Within MACE-MPA-0 (machine-learned potential), SnSiO₄ (space group P2) (+3% uniaxial strain along [100], other dimensions held) is found to have a strain energy of 3.371 meV per atom and a σ_uniaxial (tensile > 0) of 2.355 GPa.

Cd₄Hg₂SSe₅ (space group P3m1) (+1% uniaxial strain along [0001], other dimensions held) was studied in r²SCAN, where its strain energy equals 0.583 meV per atom and its σ_uniaxial (tensile > 0) equals 0.820 GPa.